Simulation summary

Compound, Symmetry, Theory, Shear modulus of elasticity [GPa], Modulus of elasticity [GPa]
tetragonal AgCd₂AlS₄, "I4̄2m, #121", r²SCAN, 19, 52
orthorhombic AgMg₂InSe₄, "Pmn2₁, #31", r²SCAN+rVV10, 14, 39
cubic thallium hexachlorostannate (Tl₂SnCl₆), "Fm3̄m, #225", r²SCAN, 9, 23
distorted 1T-niobium ditelluride, -, r²SCAN+rVV10, 26, 65
orthorhombic Sr2Si, Pnma, r²SCAN+rVV10, 19, 48
Ni3Sn, P63/mmc, r²SCAN, 74, 197
tetragonal CaNb₂Tc₃, "P4/mmm, #123", r²SCAN, 67, 172
orthorhombic PrRe₄Si₂, "Cmmm, #65", r²SCAN, 117, 288
Fe6Ga5, C2/m, r²SCAN, 66, 171
hexagonal Nb₂SiC, "P6₃/mmc, #194", r²SCAN, 117, 298
orthorhombic PrPd₂Sn₄, "Cmcm, #63", r²SCAN+rVV10, 44, 114
cubic V₃W, "Fm3̄m, #225", r²SCAN, 57, 156